Computed values

1. isolated Ru adatom on Ru(0001) with 0.25 ML of Pt substituted into the surface layer: DFT-PBEsol (remark: not checked against measurements; the added element's arrangement is assumed) adatom migration barrier for hopping in the most favorable direction 1.144 eV
2. isolated Pt adatom on Cu(111): DFT-PBEsol (remark: the same calculation in r2SCAN+rVV10 missed its lab check on barriers) adatom migration barrier for hopping in the most favorable direction 0.050 eV
3. a single Cu adatom on Mo(110) with Ag in a quarter of its top layer: RPBE (remark: not checked against measurements; the added element's arrangement is assumed) adatom migration barrier for hopping in the most favorable direction 0.537 eV, activation barrier for atomic exchange between the adatom and the surface layer 0.448 eV